First-principles data

formula, space group, functional, result
Ta₃Zn₂N, P4₁32, DFT-r2SCAN, unscreened plasma energy of free electrons 1.83 eV; lowest plasmon 18.81 eV; sunlight absorbed by an opaque piece 45 %; daylight through a 10 nm film 19 %; mean interband ε2 from 800 to 2500 nm 35
CaYNi₂P₂, P-3m1, DFT-r2SCAN, unscreened plasma energy of free electrons 3.78 eV; least unscreened plasma energy over polarisations 0.58 eV; lowest plasmon 16.42 eV; sunlight absorbed by an opaque piece 49 %; daylight through a 10 nm film 38 %; width of hyperbolic range 0.16 eV
Ba₂Au₃Ga, Fmmm, DFT-r2SCAN, unscreened plasma energy of free electrons 3.27 eV; least unscreened plasma energy over polarisations 2.46 eV; lowest plasmon 7.30 eV; plasmonic quality −ε1/ε2 at 633 nm 0.45; sunlight absorbed by an opaque piece 42 %; daylight through a 10 nm film 39 %
Y₅AgAl₄, P4/mmm, DFT-r2SCAN, unscreened plasma energy of free electrons 2.90 eV; least unscreened plasma energy over polarisations 1.99 eV; lowest plasmon 13.00 eV; plasmonic quality −ε1/ε2 at 633 nm 0.05; sunlight absorbed by an opaque piece 42 %; daylight through a 10 nm film 19 %
Y₂Pt₂Au, P4/mbm, DFT-r2SCAN, unscreened plasma energy of free electrons 4.14 eV; least unscreened plasma energy over polarisations 4.02 eV; lowest plasmon 11.31 eV; plasmonic quality −ε1/ε2 at 633 nm 0.17; sunlight absorbed by an opaque piece 41 %; daylight through a 10 nm film 34 %
LaMgPt, Pnma, DFT-r2SCAN, unscreened plasma energy of free electrons 3.36 eV; least unscreened plasma energy over polarisations 2.57 eV; lowest plasmon 12.11 eV; plasmonic quality −ε1/ε2 at 633 nm 0.25; sunlight absorbed by an opaque piece 40 %; daylight through a 10 nm film 31 %
Y4IrIn3, P4/mmm, DFT-r2SCAN, unscreened plasma energy of free electrons 3.80 eV; least unscreened plasma energy over polarisations 2.68 eV; lowest plasmon 12.40 eV; sunlight absorbed by an opaque piece 43 %; daylight through a 10 nm film 25 %; width of hyperbolic range 0.00 eV
DySnGe, Cmcm, DFT-r2SCAN, unscreened plasma energy of free electrons 5.31 eV; least unscreened plasma energy over polarisations 3.38 eV; lowest plasmon 14.91 eV; plasmonic quality −ε1/ε2 at 633 nm 0.11; sunlight absorbed by an opaque piece 40 %; daylight through a 10 nm film 28 %
Nb₄SnB₂P, P-6m2, DFT-r2SCAN, unscreened plasma energy of free electrons 3.55 eV; least unscreened plasma energy over polarisations 3.44 eV; lowest plasmon 19.87 eV; sunlight absorbed by an opaque piece 48 %; daylight through a 10 nm film 22 %; width of hyperbolic range 0.00 eV
HoMg₂, P6₃/mmc, DFT-r2SCAN, unscreened plasma energy of free electrons 3.39 eV; least unscreened plasma energy over polarisations 3.22 eV; lowest plasmon 11.54 eV; plasmonic quality −ε1/ε2 at 633 nm 0.39; sunlight absorbed by an opaque piece 33 %; daylight through a 10 nm film 36 %
NbRu₆Al₅, Immm, DFT-r2SCAN, unscreened plasma energy of free electrons 4.16 eV; least unscreened plasma energy over polarisations 3.46 eV; lowest plasmon 22.81 eV; sunlight absorbed by an opaque piece 46 %; daylight through a 10 nm film 37 %; width of hyperbolic range 0.00 eV
TaNbS, P4/nmm, DFT-r2SCAN, unscreened plasma energy of free electrons 3.33 eV; least unscreened plasma energy over polarisations 2.19 eV; lowest plasmon 22.14 eV; plasmonic quality −ε1/ε2 at 633 nm 0.18; sunlight absorbed by an opaque piece 41 %; daylight through a 10 nm film 28 %
Mg₂InBi₂, P2₁/m, r2SCAN+rVV10, unscreened plasma energy of free electrons 3.82 eV; least unscreened plasma energy over polarisations 3.31 eV; lowest plasmon 12.71 eV; sunlight absorbed by an opaque piece 44 %; daylight through a 10 nm film 15 %; width of hyperbolic range 0.00 eV
La₂Rh₂Au₃, C2/m, DFT-r2SCAN, unscreened plasma energy of free electrons 3.12 eV; least unscreened plasma energy over polarisations 2.66 eV; lowest plasmon 11.05 eV; sunlight absorbed by an opaque piece 46 %; daylight through a 10 nm film 22 %; width of hyperbolic range 0.00 eV
BaCu2In, R-3m, DFT-r2SCAN, unscreened plasma energy of free electrons 4.97 eV; least unscreened plasma energy over polarisations 2.10 eV; lowest plasmon 9.78 eV; plasmonic quality −ε1/ε2 at 633 nm 0.86; sunlight absorbed by an opaque piece 40 %; daylight through a 10 nm film 49 %
CaLaIn₄, F-43m, DFT-r2SCAN, unscreened plasma energy of free electrons 3.90 eV; lowest plasmon 11.43 eV; plasmonic quality −ε1/ε2 at 633 nm 0.38; sunlight absorbed by an opaque piece 36 %; daylight through a 10 nm film 23 %; mean interband ε2 from 800 to 2500 nm 47